Task: estimate the DFT (r2SCAN) result for the (001) surface of Ru2Si (space group C2/m) (16.2 Å film).
Answer: work function 4.6 eV

Task: estimate the hybrid DFT (HSE06) result for a (100) film of BaPt2Ga2 (about 9 Å thick, with Al for the outermost Ga).
Answer: work function 3.4 eV

Task: estimate the hybrid DFT (HSE06) result for a slab model of the (010) surface of Au<sub>4</sub>CuGa (t<sub>film</sub> ≈ 11 Å, surface ∥ parent {001}_tet, Pd replacing the outermost Au) (remark: doubtful).
Answer: work function 4.8 eV

Q: What does DFT (PBEsol) give for the (110) surface of MnRu2Sn (space group Fm-3m) (8.7 Å film) (remark: not the ground state)?
A: The work function is 4.6 eV.

Task: estimate the HISS result for the (100) surface plane of NbNi<sub>2</sub>Al<sub>5</sub> (space group I4/mmm) (film thickness 3.9 Å).
Answer: work function 4.5 eV

Q: What does DFT (r2SCAN) give for the (11-20) surface plane of Ni<sub>2</sub>AuInSb (space group P3m1) (film thickness 4.2 Å)?
A: The work function is 4.6 eV.

Task: estimate the HSE03 result for the (10-10) surface plane of PdAgSn<sub>2</sub> (space group P-3m1) (film thickness 10.8 Å).
Answer: work function 4.2 eV

Task: estimate the hybrid DFT (HSE06) result for the (100) surface plane of H<sub>2</sub>V<sub>2</sub>O<sub>5</sub> (space group C2/m) (film thickness 17.9 Å).
Answer: work function 6.6 eV

Q: What does BLYP give for the (010) surface of TaPt2 (space group Immm) (9.8 Å film)?
A: The work function is 4.5 eV.

Task: estimate the DFT (PBEsol) result for the (001) surface plane of YZr<sub>5</sub>In<sub>6</sub> (space group Immm) (film thickness 13.4 Å).
Answer: work function 4.0 eV

Task: estimate the r2SCAN+D3(BJ) result for an ultrathin sheet of TiBi (space group P4/nmm) (N = 3 layers).
Answer: work function 4.4 eV

Task: estimate the DFT (PBEsol) result for a slab model of the (110) surface of Cu<sub>8</sub>Sb (≈11-Å-thick layer).
Answer: work function 4.7 eV

Task: estimate the hybrid DFT (HSE06) result for the (101) surface plane of RhPdBi<sub>4</sub> (space group P4/mmm) (film thickness 7.7 Å).
Answer: work function 4.2 eV

Q: What does DFT (PBEsol) give for the (10-10) surface of HfTiGe (space group P-62m) (12.1 Å film)?
A: The work function is 3.9 eV.

Task: estimate the DFT (r2SCAN) result for the (001) surface plane of RhPt<sub>2</sub>Pd<sub>8</sub> (space group C2/m) (film thickness 5.9 Å).
Answer: work function 5.1 eV

Task: estimate the HISS result for the (11-20) surface plane of La<sub>2</sub>Pt<sub>3</sub>NiIn<sub>2</sub> (space group P3m1) (film thickness 6.9 Å).
Answer: work function 3.4 eV

Q: What does DFT (r2SCAN) give for the (10-10) surface plane of TiPd<sub>2</sub>In (space group P6<sub>3</sub>/mmc) (film thickness 11.4 Å)?
A: The work function is 4.5 eV.

Q: What does DFT (PBEsol) give for the (110) surface plane of TaPt (space group Pmma) (film thickness 9.5 Å)?
A: The work function is 4.5 eV.

Q: What does DFT (PBEsol) give for the (100) surface plane of Hf<sub>3</sub>AuGa<sub>3</sub> (space group C2/m) (film thickness 9.6 Å)?
A: The work function is 4.1 eV.

Task: estimate the hybrid DFT (HSE06) result for a slab model of the (101) surface of Ca<sub>2</sub>LaAu<sub>2</sub> (about 8 Å thick, orientation given in the ordered crystal's axes, with strontium in place of the outermost calcium) (remark: doubtful: this k-mesh is coarse for a metal).
Answer: work function 2.7 eV

Q: What does mBEEF give for the (100) surface of LaRhGa (space group P4/nmm) (8.6 Å film)?
A: The work function is 3.3 eV.

Task: estimate the SCAN+rVV10 result for the (11-20) surface plane of Ag<sub>4</sub>Al<sub>3</sub> (space group R3m) (film thickness 4.4 Å).
Answer: work function 4.5 eV

Task: estimate the hybrid DFT (HSE06) result for the (11-20) surface plane of Ti<sub>4</sub>Ru (space group R-3m) (film thickness 6.6 Å).
Answer: work function 4.4 eV

Task: estimate the HISS result for a (010) film of Zr2O (about 8 Å thick) (remark: doubtful: this k-mesh is coarse for a metal).
Answer: work function 3.8 eV

Q: What does DFT (PBEsol) give for the (001) surface plane of VNbO<sub>4</sub> (space group P2/c) (film thickness 10.0 Å)?
A: The work function is 4.5 eV.

Q: What does hybrid DFT (HSE06) give for the (110) surface of Sr2PdAg (space group Fm-3m) (13.2 Å film)?
A: The work function is 2.5 eV.

Q: What does DFT (PBEsol) give for the (100) surface plane of Hf<sub>2</sub>TiNbN<sub>4</sub> (space group I-4m2) (film thickness 4.4 Å) (remark: doubtful)?
A: The work function is 2.8 eV.

Task: estimate the DFT (r2SCAN) result for the (001) surface plane of Ag<sub>5</sub>Al<sub>6</sub> (space group C2/m) (film thickness 13.3 Å).
Answer: work function 4.5 eV

Task: estimate the DFT (PBEsol) result for a slab model of the (11-20) surface of InAu<sub>2</sub>SbBi<sub>2</sub> (about 9 Å thick, orientation given in the ordered crystal's axes, with tin in place of the outermost indium).
Answer: work function 4.3 eV

Q: What does rev-vdW-DF2 give for a sheet of MoReS2Se2 (space group Pm) (2 layers)?
A: The work function is 4.5 eV.

Q: What does r2SCAN+SOC give for the (100) surface plane of SrCuGa<sub>2</sub>Al (space group I-4m2) (film thickness 6.3 Å)?
A: The work function is 3.5 eV.

Q: What does HISS give for the (10-10) surface plane of Sr<sub>3</sub>RhIn<sub>3</sub>Sn<sub>2</sub> (space group P-62m) (film thickness 13.3 Å)?
A: The work function is 3.1 eV.